First-principles data

At the DFT-LDA level, a sheet of Sn3TeSe8 in R-3m (1 layer) shows an electron affinity of 5.47 eV.
According to r2SCAN meta-GGA, a neutral Li vacancy in LiFePb2O6 in R3 (40-atom cell, from the pure elements) (remark: doubtful) has a defect formation energy of 3.63 eV.
According to DFT (PBEsol), orthorhombic ordered Zr₀.₆Ti₀.₄N in Immm, no. 71 has a formation energy from the elements of -1.88 eV/atom.
According to HSE06 hybrid DFT, the neutral As_Al defect (site 1 of 4) in orthorhombic ordered Ga₀.₁₂₅Al₀.₈₇₅As in Amm2, no. 38 (64-atom supercell) has a calculated energy separation between the highest filled and lowest empty states of 0.937 eV.
At the DFT (PBEsol) level, orthorhombic Fr₂Te₃ in Cmc2₁, no. 36 shows a calculated band-gap energy of 0.53 eV.
At the DFT (PBEsol) level, a neutral In vacancy (next to 4 P) in In3Ga3P4As2 in Pmm2 (24-atom cell, from the pure elements) (remark: doubtful) shows a defect formation energy of 4.15 eV.
At the HSE06 hybrid DFT level, FrRb2TaTe4 in I-42m shows a unit-cell edge length a of 8.921 Å, a lattice constant c of 9.465 Å, a ρ of 4.785 g/cm³, a ⟨dNN⟩ of 3.030 Å and a shortest interatomic distance of 2.618 Å.
At the HSE06 hybrid DFT level, the (112̄0) facet of trigonal BeCdSSe in P3m1, no. 156 (slab thickness = 9.5 Å) shows an E_vac − E_VBM of 5.92 eV.